Cmcm TiSi2(021) on F-43m GaP(110) by r2SCAN+rVV10 → shortest distance across 2.22 Å, interface dipole 0.333 eV
orthorhombic Pd$_3$Te$_2$(010) grown on tetragonal Ba$_4$As$_2$O(001) by r2SCAN+rVV10 → shortest distance across 2.41 Å
rhombohedral Ti$_5$Al$_2$C$_3$(0001) grown on rhombohedral BiAlO$_3$(11-20) by r2SCAN+rVV10 → shortest distance across 1.99 Å, interface dipole 0.764 eV
rhombohedral SrCN$_2$(01-12) grown on orthorhombic BaAu$_2$P$_4$(001) by r2SCAN+rVV10 → shortest distance across 1.79 Å
P63/mmc Cd(0001) on Pnma LaBO3(101) by r2SCAN+rVV10 → shortest distance across 2.46 Å, interface dipole 1.09 eV
fcc Au(110) grown on triclinic Fe$_3$Al$_2$Si$_3$(001) by r2SCAN+rVV10 → shortest distance across 2.37 Å, interface dipole 0.479 eV
rock-salt GdSb(100) grown on trigonal SrMg$_2$N$_2$(0001) by r2SCAN+rVV10 → shortest distance across 2.35 Å, interface dipole 1.93 eV
fcc Al(110) grown on monoclinic HfZrO$_4$(001) [ferroelectric hafnia (100)], fit 4 by r2SCAN+rVV10 → shortest distance across 1.80 Å, interface dipole 0.616 eV
cubic YSe(100) grown on rhombohedral NaBiO$_3$(0001) by r2SCAN+rVV10 → shortest distance across 2.05 Å, interface dipole -0.693 eV
hexagonal TaSi$_2$(10-10) grown on cation-ordered rock-salt Li$_3$NbO$_4$(110) by r2SCAN+rVV10 → shortest distance across 2.01 Å, interface dipole 1.31 eV
Fm-3m HgF2(100) on Fd-3m Si(100), fit 3 by r2SCAN+rVV10 → shortest distance across 1.68 Å, interface dipole 1.20 eV
hexagonal Ti(10-10) grown on monoclinic CaGa$_4$O$_7$(100) by r2SCAN+rVV10 → shortest distance across 1.95 Å, interface dipole -0.221 eV